First-principles data

Q: What does transition-state theory on optB88-vdW//r2SCAN+rVV10 give for the reaction Ru(tmm)(CO)3 → Ru(tmm)(CO)2* + CO* (Ru(tmm)(CO)3 = tricarbonyl(trimethylenemethane)ruthenium) at a full inhibitor layer of butanoic acid (bound by nPrCOOH → C4H7O2* + ½ H2; 6.1 per nm²), less one molecule per cell, on pristine Cu(111) (1.48 nm² periodic slab, gas held at 10 Pa) (remark: not checked against measurements; an unconfirmed saddle; the inhibitors move aside, over an unknown barrier; the product can fall back, so it assumes a further step that takes 1 s; with estimated vibrations)?
A: The lg(r_net / s⁻¹) per site, competing pathways excluded, T = 150 °C is -36.6, the lg(r_net / s⁻¹) per site, competing pathways excluded, T = 250 °C is -32.1 and the lg(r_net / s⁻¹) per site, competing pathways excluded, T = 350 °C is -29.1.

Q: What does transition-state theory on r2SCAN+rVV10 give for the reaction Ru(tmm)(CO)3 → Ru(tmm)(CO)2* + CO (Ru(tmm)(CO)3 = tricarbonyl(trimethylenemethane)ruthenium) at a full inhibitor layer of (dimethylamino)dimethyl(3,3,3-trifluoropropyl)silane (bound by SiMe2(C2H4CF3)(NMe2) + H* → SiC5H10F3* + C2H7N; 2.1 per nm²), less one molecule per cell, on a-SiO2 (4.1 OH/nm²) (1.45 nm² periodic slab, gas held at 10 Pa) (remark: not checked against measurements; one patch of a glass that a learned potential made; the slab has a lower form; with estimated vibrations)?
A: The lg(r_net / s⁻¹) per site, competing pathways excluded, T = 150 °C is -16.0, the lg(r_net / s⁻¹) per site, competing pathways excluded, T = 250 °C is -13.2 and the lg(r_net / s⁻¹) per site, competing pathways excluded, T = 350 °C is -11.4.